Simulation summary

crystal & space group & case & theory & remark & result \\
\hline
NaK4At5 (11-20) surface & #166 & film thickness 10.0 Å & r²SCAN & - & electron affinity 2.05 eV \\
Co2LiO4 & #227 & neutral O-site vacancy, 28-atom simulation cell & r²SCAN & - & density of states within about 0.4 eV of the Fermi level 0.572 states/eV per atom; spin polarisation near the Fermi level -52.81 %; net spin moment of the cell 3.998 μB; largest spin moment on one atom 1.361 μB \\
Al4Cu3Co (110) surface & #123 & film thickness 4.1 Å & r²SCAN & - & net magnetic moment 0.15 μB per atom \\
Al4Ni3Pt (100) surface & #139 & film thickness 6.2 Å & PET-OMat-S (machine-learned potential) & - & surface energy 1.39 J/m² \\
Al2Ga3In2P7 & #160 & - & BLYP & - & calculated widest gap near the Fermi level 1.018 eV; calculated gap between filled and empty levels 1.018 eV \\
Rh6NbHf & #123 & - & r2SCAN+rVV10 & - & density of states within about 0.4 eV of the Fermi level 0.691 states/eV per atom \\
NiZr2S4 (010) surface & #8 & film thickness 5.5 Å & r²SCAN & - & electron affinity 4.42 eV \\
CdAt3 & #5 & neutral At-site vacancy (site 2 of 4), 32-atom simulation cell & LDA & - & calculated widest gap near the Fermi level 1.349 eV; calculated gap between filled and empty levels 0.000 eV \\
NiAg2Al5 & R3m & (11-20) surface, 4.3 Å film & HSE06 & - & calculated band gap 0.00 eV \\
InNi6V & #123 & neutral antisite In on the Ni sublattice (next to 8 Ni and 4 V), 32-atom simulation cell & HSE06 & - & density of states within about 0.4 eV of the Fermi level 0.533 states/eV per atom \\
Ca2Pd3Au & R-3m & neutral Ca-on-Au antisite, 24-atom cell, from the pure elements & rMS-RPBEl & - & formation energy 1.77 eV \\
Ir2NiO6 & P42/mnm & (101) surface, 8.0 Å film & PBEsol+DMFT & - & largest lasting moment of a d shell in the paramagnet 1.553 μB; largest instantaneous moment of a d shell 1.727 μB \\
FrNa2Bi & Pmmn & - & MS-B86bl & - & density of states within about 0.2 eV of the Fermi level 0.149 states/eV per atom \\
VMn2Zn & P4/mmm & (110) surface, 4.1 Å film & PBEsol & doubtful & mean distance to the nearest neighbour 2.379 Å; distance between the film's outermost nuclei 2.715 Å; shortest distance between two atoms 2.309 Å \\
ZnCdSeTe & #9 & Hg dopant on a Zn site, substitution level 1/8 & HSE06 & - & calculated widest gap near the Fermi level 1.561 eV; calculated gap between filled and empty levels 1.561 eV \\
cubic antiperovskite SnCa3O & - & Bi dopant on a Sn site, substitution level 1/8 & r²SCAN & doubtful & net spin moment of the cell 0.498 μB; largest spin moment on one atom 0.009 μB \\
orthorhombic inverse perovskite Sr3SiO (100) surface & - & film thickness 3.5 Å & PBEsol & - & electron affinity 2.40 eV \\
HgCd3MgSeTe4 & #1 & - & PBEsol & - & formation energy -0.46 eV per atom \\
Rh5Ir3 (110) surface & #123 & film thickness 9.5 Å & HSE06 & - & calculated band gap 0.00 eV \\
CoNb5 & #65 & - & r²SCAN & - & density of states within about 0.2 eV of the Fermi level 0.868 states/eV per atom \\
rubidium perrhenate (001) surface & #88 & film thickness 6.5 Å & GW (G0W0@r2SCAN) & - & calculated smallest direct gap 8.691 eV \\
Zn8Ge8SiAs15 & #5 & - & HSE06 & - & calculated widest gap near the Fermi level 0.906 eV; calculated gap between filled and empty levels 0.000 eV \\
ZnLaPO (100) surface & #129 & film thickness 8.0 Å & HSE06 & - & surface energy 0.92 J/m² \\
AuCu5Sn6 & R-3 & In substituting for Sn, 1 in 12 & N12 & doubtful: it includes the strain energy of another functional's geometry & substitution energy 0.19 eV \\